G0W0@ωB97X-D3(BJ)//ωB97X-D3(BJ) run on gaseous Hf(MeCp)Me, name: methyl(methylcyclopentadienyl)hafnium (remark: not checked against measurements; spin-contaminated) finished: vertical ionization energy from occupied level 13 (counted from the HOMO, degenerate levels as one) = 18.2 eV, vertical ionization energy from occupied level 14 (counted from the HOMO, degenerate levels as one) = 20.7 eV, vertical ionization energy from occupied level 15 (counted from the HOMO, degenerate levels as one) = 21.6 eV, vertical ionization energy from occupied level 16 (counted from the HOMO, degenerate levels as one) = 22.6 eV, vertical ionization energy from occupied level 17 (counted from the HOMO, degenerate levels as one) = 24.0 eV, vertical ionization energy from occupied level 18 (counted from the HOMO, degenerate levels as one) = 27.1 eV
G0W0@ωB97X-D3(BJ)//ωB97X-D3(BJ) run on gaseous MoCp2Me2, name: bis(cyclopentadienyl)dimethylmolybdenum (remark: not checked against measurements) finished: vertical ionization energy from occupied level 13 (counted from the HOMO, degenerate levels as one) = 17.6 eV, vertical ionization energy from occupied level 14 (counted from the HOMO, degenerate levels as one) = 18.0 eV, vertical ionization energy from occupied level 15 (counted from the HOMO, degenerate levels as one) = 18.4 eV, vertical ionization energy from occupied level 16 (counted from the HOMO, degenerate levels as one) = 20.3 eV, vertical ionization energy from occupied level 17 (counted from the HOMO, degenerate levels as one) = 20.8 eV, vertical ionization energy from occupied level 18 (counted from the HOMO, degenerate levels as one) = 22.7 eV
G0W0@ωB97X-D3(BJ)//ωB97X-D3(BJ) run on gaseous Cu(dmap), name: (1-dimethylamino-2-propoxo)copper (remark: not checked against measurements) finished: vertical ionization energy from occupied level 13 (counted from the HOMO, degenerate levels as one) = 14.6 eV, vertical ionization energy from occupied level 14 (counted from the HOMO, degenerate levels as one) = 15.1 eV, vertical ionization energy from occupied level 15 (counted from the HOMO, degenerate levels as one) = 16.1 eV, vertical ionization energy from occupied level 16 (counted from the HOMO, degenerate levels as one) = 16.7 eV, vertical ionization energy from occupied level 17 (counted from the HOMO, degenerate levels as one) = 16.9 eV, vertical ionization energy from occupied level 18 (counted from the HOMO, degenerate levels as one) = 18.3 eV
G0W0@ωB97X-D3(BJ)//ωB97X-D3(BJ) run on gaseous SeH(NHtBu), name: (tert-butylamido)hydridoselenium finished: vertical ionization energy from occupied level 13 (counted from the HOMO, degenerate levels as one) = 18.5 eV
G0W0@ωB97X-D3(BJ)//ωB97X-D3(BJ) run on gaseous SiH2(OiPr), name: dihydrido(isopropoxo)silicon (remark: not checked against measurements) finished: vertical ionization energy from occupied level 13 (counted from the HOMO, degenerate levels as one) = 15.7 eV, vertical ionization energy from occupied level 14 (counted from the HOMO, degenerate levels as one) = 15.9 eV, vertical ionization energy from occupied level 15 (counted from the HOMO, degenerate levels as one) = 16.0 eV, vertical ionization energy from occupied level 16 (counted from the HOMO, degenerate levels as one) = 18.1 eV, vertical ionization energy from occupied level 17 (counted from the HOMO, degenerate levels as one) = 19.9 eV, vertical ionization energy from occupied level 18 (counted from the HOMO, degenerate levels as one) = 19.9 eV
G0W0@ωB97X-D3(BJ)//ωB97X-D3(BJ) run on gaseous GeHFCl, name: chlorofluorogermyl radical (remark: not checked against measurements) finished: vertical ionization energy from occupied level 13 (counted from the HOMO, degenerate levels as one) = 36.2 eV
G0W0@ωB97X-D3(BJ)//ωB97X-D3(BJ) run on gaseous Cu(acac)(OH2), name: (acetylacetonato)(aqua)copper (remark: not checked against measurements) finished: vertical ionization energy from occupied level 13 (counted from the HOMO, degenerate levels as one) = 14.2 eV, vertical ionization energy from occupied level 14 (counted from the HOMO, degenerate levels as one) = 14.7 eV, vertical ionization energy from occupied level 15 (counted from the HOMO, degenerate levels as one) = 15.8 eV, vertical ionization energy from occupied level 16 (counted from the HOMO, degenerate levels as one) = 16.0 eV, vertical ionization energy from occupied level 17 (counted from the HOMO, degenerate levels as one) = 17.1 eV, vertical ionization energy from occupied level 18 (counted from the HOMO, degenerate levels as one) = 18.9 eV
G0W0@ωB97X-D3(BJ)//ωB97X-D3(BJ) run on gaseous ZrCl4(NH3), name: amminetetrachlorozirconium (remark: not checked against measurements) finished: vertical ionization energy from occupied level 13 (counted from the HOMO, degenerate levels as one) = 29.7 eV, vertical ionization energy from occupied level 14 (counted from the HOMO, degenerate levels as one) = 38.6 eV
G0W0@ωB97X-D3(BJ)//ωB97X-D3(BJ) run on gaseous HMe-amd, name: N,N'-dimethylacetamidine finished: vertical ionization energy from occupied level 13 (counted from the HOMO, degenerate levels as one) = 18.4 eV
G0W0@ωB97X-D3(BJ)//ωB97X-D3(BJ) run on gaseous SiBr(OMe)3, name: bromotrimethoxysilane (remark: not checked against measurements) finished: vertical ionization energy from occupied level 13 (counted from the HOMO, degenerate levels as one) = 22.7 eV, vertical ionization energy from occupied level 14 (counted from the HOMO, degenerate levels as one) = 23.2 eV, vertical ionization energy from occupied level 15 (counted from the HOMO, degenerate levels as one) = 24.0 eV, vertical ionization energy from occupied level 16 (counted from the HOMO, degenerate levels as one) = 31.4 eV, vertical ionization energy from occupied level 17 (counted from the HOMO, degenerate levels as one) = 32.1 eV
G0W0@ωB97X-D3(BJ)//ωB97X-D3(BJ) run on gaseous WOCl4(SMe2), name: tetrachloro(dimethyl sulfide)oxotungsten (remark: not checked against measurements) finished: vertical ionization energy from occupied level 13 (counted from the HOMO, degenerate levels as one) = 14.7 eV, vertical ionization energy from occupied level 14 (counted from the HOMO, degenerate levels as one) = 14.9 eV, vertical ionization energy from occupied level 15 (counted from the HOMO, degenerate levels as one) = 14.9 eV, vertical ionization energy from occupied level 16 (counted from the HOMO, degenerate levels as one) = 15.0 eV, vertical ionization energy from occupied level 17 (counted from the HOMO, degenerate levels as one) = 15.3 eV, vertical ionization energy from occupied level 18 (counted from the HOMO, degenerate levels as one) = 16.2 eV
G0W0@ωB97X-D3(BJ)//ωB97X-D3(BJ) run on gaseous IrCp(CO)(NH3), name: ammine(carbonyl)(cyclopentadienyl)iridium (remark: not checked against measurements) finished: vertical ionization energy from occupied level 13 (counted from the HOMO, degenerate levels as one) = 15.0 eV, vertical ionization energy from occupied level 14 (counted from the HOMO, degenerate levels as one) = 17.5 eV, vertical ionization energy from occupied level 15 (counted from the HOMO, degenerate levels as one) = 17.6 eV, vertical ionization energy from occupied level 16 (counted from the HOMO, degenerate levels as one) = 17.9 eV, vertical ionization energy from occupied level 17 (counted from the HOMO, degenerate levels as one) = 17.9 eV, vertical ionization energy from occupied level 18 (counted from the HOMO, degenerate levels as one) = 18.1 eV
G0W0@ωB97X-D3(BJ)//ωB97X-D3(BJ) run on gaseous NbCl5(thf), name: pentachloro(tetrahydrofuran)niobium (remark: not checked against measurements) finished: vertical ionization energy from occupied level 13 (counted from the HOMO, degenerate levels as one) = 13.6 eV, vertical ionization energy from occupied level 14 (counted from the HOMO, degenerate levels as one) = 13.8 eV, vertical ionization energy from occupied level 15 (counted from the HOMO, degenerate levels as one) = 13.8 eV, vertical ionization energy from occupied level 16 (counted from the HOMO, degenerate levels as one) = 14.5 eV, vertical ionization energy from occupied level 17 (counted from the HOMO, degenerate levels as one) = 15.3 eV, vertical ionization energy from occupied level 18 (counted from the HOMO, degenerate levels as one) = 16.0 eV
G0W0@ωB97X-D3(BJ)//ωB97X-D3(BJ) run on gaseous MoO2Br, name: bromodioxomolybdenum (remark: not checked against measurements) finished: vertical ionization energy from occupied level 13 (counted from the HOMO, degenerate levels as one) = 28.7 eV
G0W0@ωB97X-D3(BJ)//ωB97X-D3(BJ) run on gaseous Si(SiMe3)Cl2, name: dichloro(trimethylsilyl)silicon (remark: not checked against measurements) finished: vertical ionization energy from occupied level 13 (counted from the HOMO, degenerate levels as one) = 14.8 eV, vertical ionization energy from occupied level 14 (counted from the HOMO, degenerate levels as one) = 15.6 eV, vertical ionization energy from occupied level 15 (counted from the HOMO, degenerate levels as one) = 17.1 eV, vertical ionization energy from occupied level 16 (counted from the HOMO, degenerate levels as one) = 22.4 eV, vertical ionization energy from occupied level 17 (counted from the HOMO, degenerate levels as one) = 23.3 eV, vertical ionization energy from occupied level 18 (counted from the HOMO, degenerate levels as one) = 24.8 eV
G0W0@ωB97X-D3(BJ)//ωB97X-D3(BJ) run on gaseous SiF2(NMe2), name: (dimethylamido)difluorosilicon (remark: not checked against measurements) finished: vertical ionization energy from occupied level 13 (counted from the HOMO, degenerate levels as one) = 16.5 eV, vertical ionization energy from occupied level 14 (counted from the HOMO, degenerate levels as one) = 17.3 eV, vertical ionization energy from occupied level 15 (counted from the HOMO, degenerate levels as one) = 17.3 eV, vertical ionization energy from occupied level 16 (counted from the HOMO, degenerate levels as one) = 18.9 eV, vertical ionization energy from occupied level 17 (counted from the HOMO, degenerate levels as one) = 21.5 eV, vertical ionization energy from occupied level 18 (counted from the HOMO, degenerate levels as one) = 23.6 eV
G0W0@ωB97X-D3(BJ)//ωB97X-D3(BJ) run on gaseous AsCl2(NEt2), name: dichloro(diethylamino)arsine finished: vertical ionization energy from occupied level 13 (counted from the HOMO, degenerate levels as one) = 16.6 eV, vertical ionization energy from occupied level 14 (counted from the HOMO, degenerate levels as one) = 18.6 eV
G0W0@ωB97X-D3(BJ)//ωB97X-D3(BJ) run on gaseous MoO2(NH2), name: amidodioxomolybdenum (remark: not checked against measurements) finished: vertical ionization energy from occupied level 13 (counted from the HOMO, degenerate levels as one) = 27.5 eV, vertical ionization energy from occupied level 14 (counted from the HOMO, degenerate levels as one) = 28.2 eV
G0W0@ωB97X-D3(BJ)//ωB97X-D3(BJ) run on gaseous Cu(PF3), name: (trifluorophosphine)copper (remark: not checked against measurements) finished: vertical ionization energy from occupied level 13 (counted from the HOMO, degenerate levels as one) = 40.5 eV
G0W0@ωB97X-D3(BJ)//ωB97X-D3(BJ) run on gaseous ZrCl2(OtBu), name: (tert-butoxo)dichlorozirconium (remark: not checked against measurements) finished: vertical ionization energy from occupied level 13 (counted from the HOMO, degenerate levels as one) = 16.4 eV, vertical ionization energy from occupied level 14 (counted from the HOMO, degenerate levels as one) = 18.9 eV, vertical ionization energy from occupied level 15 (counted from the HOMO, degenerate levels as one) = 22.9 eV, vertical ionization energy from occupied level 16 (counted from the HOMO, degenerate levels as one) = 23.9 eV, vertical ionization energy from occupied level 17 (counted from the HOMO, degenerate levels as one) = 24.3 eV, vertical ionization energy from occupied level 18 (counted from the HOMO, degenerate levels as one) = 25.1 eV
G0W0@ωB97X-D3(BJ)//ωB97X-D3(BJ) run on gaseous SiEt(OMe)2, name: ethyldimethoxosilicon (remark: not checked against measurements) finished: vertical ionization energy from occupied level 13 (counted from the HOMO, degenerate levels as one) = 15.1 eV, vertical ionization energy from occupied level 14 (counted from the HOMO, degenerate levels as one) = 15.6 eV, vertical ionization energy from occupied level 15 (counted from the HOMO, degenerate levels as one) = 15.8 eV, vertical ionization energy from occupied level 16 (counted from the HOMO, degenerate levels as one) = 16.4 eV, vertical ionization energy from occupied level 17 (counted from the HOMO, degenerate levels as one) = 17.6 eV, vertical ionization energy from occupied level 18 (counted from the HOMO, degenerate levels as one) = 20.4 eV
G0W0@ωB97X-D3(BJ)//ωB97X-D3(BJ) run on gaseous RuF3Cl, name: chlorotrifluororuthenium (remark: not checked against measurements; a ground state's spin is unsure) finished: vertical ionization energy from occupied level 13 (counted from the HOMO, degenerate levels as one) = 15.3 eV, vertical ionization energy from occupied level 14 (counted from the HOMO, degenerate levels as one) = 15.7 eV, vertical ionization energy from occupied level 15 (counted from the HOMO, degenerate levels as one) = 15.9 eV, vertical ionization energy from occupied level 16 (counted from the HOMO, degenerate levels as one) = 16.3 eV, vertical ionization energy from occupied level 17 (counted from the HOMO, degenerate levels as one) = 16.5 eV, vertical ionization energy from occupied level 18 (counted from the HOMO, degenerate levels as one) = 17.1 eV
G0W0@ωB97X-D3(BJ)//ωB97X-D3(BJ) run on gaseous CBr2I, name: dibromoiodomethyl radical (remark: not checked against measurements) finished: vertical ionization energy from occupied level 13 (counted from the HOMO, degenerate levels as one) = 18.3 eV, vertical ionization energy from occupied level 14 (counted from the HOMO, degenerate levels as one) = 19.0 eV, vertical ionization energy from occupied level 15 (counted from the HOMO, degenerate levels as one) = 22.6 eV, vertical ionization energy from occupied level 16 (counted from the HOMO, degenerate levels as one) = 24.9 eV, vertical ionization energy from occupied level 17 (counted from the HOMO, degenerate levels as one) = 26.8 eV
G0W0@ωB97X-D3(BJ)//ωB97X-D3(BJ) run on gaseous MoO2ClBr, name: bromochlorodioxomolybdenum (remark: not checked against measurements) finished: vertical ionization energy from occupied level 13 (counted from the HOMO, degenerate levels as one) = 25.5 eV, vertical ionization energy from occupied level 14 (counted from the HOMO, degenerate levels as one) = 29.1 eV
G0W0@ωB97X-D3(BJ)//ωB97X-D3(BJ) run on gaseous Ge(hmds)(OH), name: (bis(trimethylsilyl)amido)(hydroxo)germanium finished: vertical ionization energy from occupied level 13 (counted from the HOMO, degenerate levels as one) = 14.2 eV, vertical ionization energy from occupied level 14 (counted from the HOMO, degenerate levels as one) = 14.4 eV, vertical ionization energy from occupied level 15 (counted from the HOMO, degenerate levels as one) = 14.4 eV, vertical ionization energy from occupied level 16 (counted from the HOMO, degenerate levels as one) = 14.9 eV, vertical ionization energy from occupied level 17 (counted from the HOMO, degenerate levels as one) = 15.4 eV, vertical ionization energy from occupied level 18 (counted from the HOMO, degenerate levels as one) = 16.3 eV
G0W0@ωB97X-D3(BJ)//ωB97X-D3(BJ) run on gaseous Zr(MeCp)2(OMe), name: methoxobis(methylcyclopentadienyl)zirconium (remark: not checked against measurements) finished: vertical ionization energy from occupied level 13 (counted from the HOMO, degenerate levels as one) = 14.4 eV, vertical ionization energy from occupied level 14 (counted from the HOMO, degenerate levels as one) = 14.4 eV, vertical ionization energy from occupied level 15 (counted from the HOMO, degenerate levels as one) = 14.8 eV, vertical ionization energy from occupied level 16 (counted from the HOMO, degenerate levels as one) = 16.5 eV, vertical ionization energy from occupied level 17 (counted from the HOMO, degenerate levels as one) = 17.5 eV, vertical ionization energy from occupied level 18 (counted from the HOMO, degenerate levels as one) = 17.9 eV
G0W0@ωB97X-D3(BJ)//ωB97X-D3(BJ) run on gaseous RuF3(OH), name: trifluoro(hydroxo)ruthenium (remark: not checked against measurements; a ground state's spin is unsure) finished: vertical ionization energy from occupied level 13 (counted from the HOMO, degenerate levels as one) = 16.2 eV, vertical ionization energy from occupied level 14 (counted from the HOMO, degenerate levels as one) = 16.9 eV, vertical ionization energy from occupied level 15 (counted from the HOMO, degenerate levels as one) = 17.2 eV, vertical ionization energy from occupied level 16 (counted from the HOMO, degenerate levels as one) = 17.5 eV, vertical ionization energy from occupied level 17 (counted from the HOMO, degenerate levels as one) = 18.2 eV, vertical ionization energy from occupied level 18 (counted from the HOMO, degenerate levels as one) = 18.4 eV
G0W0@ωB97X-D3(BJ)//ωB97X-D3(BJ) run on gaseous Cr(PF3)3, name: tris(trifluorophosphine)chromium (remark: not checked against measurements; a ground state's spin is unsure) finished: vertical ionization energy from occupied level 13 (counted from the HOMO, degenerate levels as one) = 16.4 eV, vertical ionization energy from occupied level 14 (counted from the HOMO, degenerate levels as one) = 17.1 eV, vertical ionization energy from occupied level 15 (counted from the HOMO, degenerate levels as one) = 17.5 eV, vertical ionization energy from occupied level 16 (counted from the HOMO, degenerate levels as one) = 18.2 eV, vertical ionization energy from occupied level 17 (counted from the HOMO, degenerate levels as one) = 18.8 eV, vertical ionization energy from occupied level 18 (counted from the HOMO, degenerate levels as one) = 19.3 eV
G0W0@ωB97X-D3(BJ)//ωB97X-D3(BJ) run on gaseous CF2CFCF2, name: pentafluoroallyl radical (remark: not checked against measurements) finished: vertical ionization energy from occupied level 13 (counted from the HOMO, degenerate levels as one) = 19.4 eV, vertical ionization energy from occupied level 14 (counted from the HOMO, degenerate levels as one) = 20.0 eV, vertical ionization energy from occupied level 15 (counted from the HOMO, degenerate levels as one) = 20.8 eV, vertical ionization energy from occupied level 16 (counted from the HOMO, degenerate levels as one) = 21.0 eV, vertical ionization energy from occupied level 17 (counted from the HOMO, degenerate levels as one) = 22.1 eV, vertical ionization energy from occupied level 18 (counted from the HOMO, degenerate levels as one) = 23.8 eV
G0W0@ωB97X-D3(BJ)//ωB97X-D3(BJ) run on gaseous Si(OMe)3(OEt), name: ethoxytrimethoxysilane finished: vertical ionization energy from occupied level 13 (counted from the HOMO, degenerate levels as one) = 18.0 eV
G0W0@ωB97X-D3(BJ)//ωB97X-D3(BJ) run on gaseous VCl3(SH), name: trichloro(sulfanyl)vanadium (remark: not checked against measurements) finished: vertical ionization energy from occupied level 13 (counted from the HOMO, degenerate levels as one) = 13.9 eV, vertical ionization energy from occupied level 14 (counted from the HOMO, degenerate levels as one) = 13.9 eV, vertical ionization energy from occupied level 15 (counted from the HOMO, degenerate levels as one) = 14.9 eV, vertical ionization energy from occupied level 16 (counted from the HOMO, degenerate levels as one) = 14.9 eV, vertical ionization energy from occupied level 17 (counted from the HOMO, degenerate levels as one) = 23.0 eV, vertical ionization energy from occupied level 18 (counted from the HOMO, degenerate levels as one) = 25.0 eV
G0W0@ωB97X-D3(BJ)//ωB97X-D3(BJ) run on gaseous MoO(NH2), name: amidooxomolybdenum (remark: not checked against measurements) finished: vertical ionization energy from occupied level 13 (counted from the HOMO, degenerate levels as one) = 14.6 eV, vertical ionization energy from occupied level 14 (counted from the HOMO, degenerate levels as one) = 16.9 eV, vertical ionization energy from occupied level 15 (counted from the HOMO, degenerate levels as one) = 26.3 eV, vertical ionization energy from occupied level 16 (counted from the HOMO, degenerate levels as one) = 27.4 eV